Calculated properties

When Sr2FeAlO6 (Fm-3m) is calculated with r²SCAN+U, the net magnetisation per magnetic atom with non-collinear spins allowed is 0.00 Bohr magnetons.

We ran r²SCAN+U on Fe17O18 (P-1) and found that its net magnetisation per magnetic atom with non-collinear spins allowed is 0.00 Bohr magnetons.